First-principles data

trigonal Mg2Sb4SiBr8 [P3m1, No. 156] by r²SCAN+rVV10 => computed E_g^dir 1.35 eV